- ferroelectric orthorhombic HfO₂, Ta on the Hf site, charge 0, spin 1/2, about C1 symmetry, nucleus: Hf with 7 O at 2.04 to 2.26 Å, 3.38 Å from the atom with the most spin: r²SCAN on HSE06 geometries (remark: hardly checked against measurements for such a metal; the electron may be partly the host's own; the isotropic part lacks core polarization) A_iso(¹⁷⁷Hf) 10.6 MHz, axial part (A∥ − A_iso)/2 of the ¹⁷⁷Hf hyperfine tensor -0.35 MHz